Calculated properties

Compound & System & Method & Remark & Result \\
\hline
Pt(111) without adsorbates & one impact of a neutral 6.8 eV Xe atom, incident angle 45° (0° = normal), undeflected path 1.61 Å from one Pt and 0.84 Å from a second, both in the top layer, sample at 0 K, depths referenced to the topmost host atom, negative outward & r²SCAN molecular dynamics & one trajectory, not a mean & r(projectile–nearest atom) at t = 1.3 fs 4.46 Å; r(projectile–nearest atom) at t = 24 fs 4.07 Å; r(projectile–nearest atom) at t = 44.4 fs 3.54 Å; r(projectile–nearest atom) at t = 64.9 fs 2.98 Å; r(projectile–nearest atom) at t = 85.6 fs 2.46 Å; r(projectile–nearest atom) at t = 108.6 fs 2.19 Å \\
clean (100) surface of silicon with buckled dimers in a p(2×2) arrangement & one impact of a neutral 5 eV Cl atom, incident at 90° to the surface plane, undeflected path 1.79 and 0.84 Å from Si atoms at the top and 1.4 Å below it, respectively, target temperature 0 K, depth increasing inward from the highest host atom & r²SCAN molecular dynamics & one trajectory, not a mean & r(projectile–nearest atom) at t = 59.3 fs 2.22 Å; r(projectile–nearest atom) at t = 80.6 fs 2.30 Å; r(projectile–nearest atom) at t = 109.8 fs 2.48 Å; r(projectile–nearest atom) at t = 151.8 fs 2.42 Å; r(projectile–nearest atom) at t = 193.8 fs 2.48 Å; r(projectile–nearest atom) at t = 235.8 fs 2.33 Å \\
W(100) without adsorbates & one impact of a neutral 15 eV He atom, incident at 90° to the surface plane, undeflected path 1.08 and 1.44 Å from W atoms at the top and 1.5 Å below it, respectively, target temperature 0 K, depth increasing inward from the highest host atom & r²SCAN molecular dynamics & one trajectory, not a mean & r(projectile–nearest atom) at t = 0.5 fs 3.49 Å; r(projectile–nearest atom) at t = 2.9 fs 2.88 Å; r(projectile–nearest atom) at t = 5.3 fs 2.29 Å; r(projectile–nearest atom) at t = 7.8 fs 1.75 Å; r(projectile–nearest atom) at t = 10.5 fs 1.35 Å; r(projectile–nearest atom) at t = 13.6 fs 1.52 Å \\
clean m-HfO₂(1̄11) & one impact of a neutral 35 eV Ar atom, incident along the normal, aimed at a point 0.1 Å from the highest atom, which is O, on a line that passes 0.10 Å from O at the top and 1.82 Å from Hf 0.9 Å below the top, slab at 0 K, depths below the host's highest atom, negative above it & r²SCAN molecular dynamics & one trajectory, not a mean & r(projectile–nearest atom) at t = 1 fs 3.32 Å; r(projectile–nearest atom) at t = 6 fs 2.67 Å; r(projectile–nearest atom) at t = 11 fs 2.04 Å; r(projectile–nearest atom) at t = 16.5 fs 1.54 Å; r(projectile–nearest atom) at t = 20.5 fs 1.49 Å; r(projectile–nearest atom) at t = 26.1 fs 1.85 Å \\
rearranged form of amorphous SiO2 with F & one impact of a neutral 5 eV F atom, incident along the normal, aimed at a point 0.1 Å from the highest Si atom, on a line that passes 0.89 Å from F 0.8 Å above the top and 0.10 Å from Si 0.4 Å below the top, slab at 0 K, depths below the host's highest atom, negative above it & r²SCAN molecular dynamics & one trajectory, not a mean; a learned potential made the glass & r(projectile–nearest atom) at t = 71.3 fs 1.90 Å; r(projectile–nearest atom) at t = 106.9 fs 1.55 Å; r(projectile–nearest atom) at t = 145.9 fs 1.87 Å; r(projectile–nearest atom) at t = 184.9 fs 1.78 Å; r(projectile–nearest atom) at t = 223.9 fs 1.74 Å \\
(0001)-oriented graphite & one impact of a neutral 14 eV Ar atom, incident angle 60° (0° = normal), undeflected path 1.38 Å from one C and 1.31 Å from a second, both in the top layer, sample at 0 K, depths referenced to the topmost host atom, negative outward & r²SCAN molecular dynamics & one trajectory, not a mean & r(projectile–nearest atom) at t = 43.9 fs 2.19 Å; r(projectile–nearest atom) at t = 51.4 fs 2.34 Å; r(projectile–nearest atom) at t = 70.5 fs 2.53 Å; r(projectile–nearest atom) at t = 89.8 fs 3.02 Å; r(projectile–nearest atom) at t = 118.5 fs 3.54 Å; r(projectile–nearest atom) at t = 137.7 fs 3.74 Å \\